First-principles data

Compound	Space group	System	Method	Remark	Result
monoclinic C2H4O2SSe	Pc, No. 7	-3% uniaxial strain along [010]	rVV10	-	E(ε) − E(0) 0.733 meV per atom; stress along the uniaxial loading direction (positive for tension) -0.650 GPa
monoclinic HfZrSe2Te2	P2/m, No. 10	+1.5% uniaxial strain along [100]	rVV10	-	E(ε) − E(0) 0.721 meV per atom; stress along the uniaxial loading direction (positive for tension) 0.526 GPa
triclinic Zn2CuP2O8	P-1, No. 2	-1.2% biaxial strain in the (100) plane	MACE-MPA-0 (machine-learned potential)	-	E(ε) − E(0) 1.301 meV per atom; avg. in-plane stress (+ = tension) -1.522 GPa
rock-salt YN	Fm-3m	+2% uniaxial strain along [001]	LDA	-	E(ε) − E(0) 5.529 meV per atom; stress along the uniaxial loading direction (positive for tension) 6.108 GPa
PtAg3Cu4	Pmm2	+1.5% biaxial strain in the (100) plane, other dimensions held	MACE-MPA-0 (machine-learned potential)	-	E(ε) − E(0) 4.939 meV per atom; avg. in-plane stress (+ = tension) 3.403 GPa
tetragonal Ti3Zr5Ni8	I4/mmm, No. 139	+1.5% shear strain between [100] and [001]	PET-MAD-S 1.6 (machine-learned potential)	-	E(ε) − E(0) 0.152 meV per atom; shear stress σ_s 0.209 GPa
Co5Ga4Al	P4/mmm	-0.75% uniaxial strain along [110]	HSE06	-	E(ε) − E(0) 0.591 meV per atom; stress along the uniaxial loading direction (positive for tension) -2.222 GPa
triclinic CuY3Se6	P-1, No. 2	+3% uniaxial strain along [001]	PET-MAD-S 1.6 (machine-learned potential)	-	E(ε) − E(0) 3.867 meV per atom; stress along the uniaxial loading direction (positive for tension) 1.637 GPa
monoclinic AuAgLa6O12	C2/m, No. 12	-3% biaxial strain in the (001) plane	r²SCAN	doubtful: two programs disagree under PBEsol	E(ε) − E(0) 24.02 meV per atom
cubic Pb3Ca	Pm-3m, No. 221	-3% biaxial strain in the (001) plane, other dimensions held	PBEsol	-	E(ε) − E(0) 16.05 meV per atom; avg. in-plane stress (+ = tension) -3.203 GPa
trigonal Al2Ga2PAs3	P3m1, No. 156	-1% uniaxial strain along [0001]	GFN1-xTB (tight binding)	-	E(ε) − E(0) 0.770 meV per atom; stress along the uniaxial loading direction (positive for tension) -1.128 GPa
36H-carborundum	P3m1, No. 156	+2.25% shear strain between [0001] and [11-20]	r²SCAN	-	E(ε) − E(0) 2.847 meV per atom; shear stress σ_s 3.923 GPa
monoclinic Ni3PdTi2HfP4	Pm, No. 6	-2% biaxial strain in the (001) plane	PET-MAD-S 1.6 (machine-learned potential)	-	E(ε) − E(0) 10.35 meV per atom; avg. in-plane stress (+ = tension) -6.057 GPa
hexagonal AlW2TiC2	P63/mmc, No. 194	+3% biaxial strain in the (0001) plane	SevenNet-l3i5 (machine-learned potential)	-	E(ε) − E(0) 20.57 meV per atom; avg. in-plane stress (+ = tension) 8.726 GPa
tetragonal Ag2Pd5Te	I4mm, No. 107	-2.4% uniaxial strain along [001]	SevenNet-0 (machine-learned potential)	-	E(ε) − E(0) 2.178 meV per atom; stress along the uniaxial loading direction (positive for tension) -1.769 GPa
Sb4Te3	R-3m	-4.5% uniaxial strain along [11-20], other dimensions held	PBEsol	-	E(ε) − E(0) 17.91 meV per atom; stress along the uniaxial loading direction (positive for tension) -4.142 GPa
ScTaO4	Cmmm	+1% uniaxial strain along [010]	PBEsol	-	E(ε) − E(0) 0.878 meV per atom; stress along the uniaxial loading direction (positive for tension) 2.711 GPa
tetragonal Li8Pt	I4/mmm, No. 139	-2.4% biaxial strain in the (001) plane	PET-OMAD-S (machine-learned potential)	-	E(ε) − E(0) 2.370 meV per atom; avg. in-plane stress (+ = tension) -0.936 GPa
monoclinic Sr5N2Se2	C2/m, No. 12	+1.5% biaxial strain in the (001) plane	MACE-MPA-0 (machine-learned potential)	-	E(ε) − E(0) 3.238 meV per atom; avg. in-plane stress (+ = tension) 1.249 GPa
C40 moly disilicide	-	-3% uniaxial strain along [0001]	SevenNet-0 (machine-learned potential)	-	E(ε) − E(0) 3.221 meV per atom; stress along the uniaxial loading direction (positive for tension) -2.708 GPa
monoclinic Ni2FeCa4C5	C2/m, No. 12	-3% biaxial strain in the (001) plane	PBEsol	not the ground state; doubtful	E(ε) − E(0) 9.965 meV per atom
layered perovskite distrontium titanate	-	+3% uniaxial strain along [110]	PET-OMat-S (machine-learned potential)	-	E(ε) − E(0) 6.916 meV per atom; stress along the uniaxial loading direction (positive for tension) 5.215 GPa
orthorhombic Mg4Ba4AsP3O2	Amm2, No. 38	-1.5% biaxial strain in the (010) plane	SevenNet-0+D3(BJ) (machine-learned potential)	-	E(ε) − E(0) 2.228 meV per atom; avg. in-plane stress (+ = tension) -1.058 GPa
rhombohedral Ag2LiPCl6	R3, No. 146	-3% biaxial strain in the (0001) plane	r2SCAN+D3(BJ)	-	E(ε) − E(0) 3.663 meV per atom; avg. in-plane stress (+ = tension) -0.595 GPa